- ordered MnTe$_{0.5}$Se$_{0.5}$ [#156], AFM, alternating (11$\bar{2}$0) planes: optB88-vdW net magnetization 0.0 Bohr magnetons per atom
- MnBiAlTe4, sheet: RPBE net magnetization 0.7 Bohr magnetons per atom
- L12 FeNi3 [Pm-3m]: revPBE net magnetization 1.2 Bohr magnetons per atom [measured: saturation moment per atom 1.2 μB (Cu3Au type, 0 K, ordered state)]
- TaVO$_4$ [#65], external pressure of 20 GPa: PW91 net magnetization 0.3 Bohr magnetons per atom
- PdNi [#221]: PBEsol net magnetization 0.5 Bohr magnetons per atom
- CrBO3 [R-3c], spins ferromagnetic: PW91 net magnetization 0.6 Bohr magnetons per atom
- MnS [#166], uniaxially strained by +1.6% along [0001], zero transverse strain: PBE+rVV10L+U net magnetization 0.0 Bohr magnetons per atom
- Ni$_2$Ir [#140]: PBE net magnetization 0.3 Bohr magnetons per atom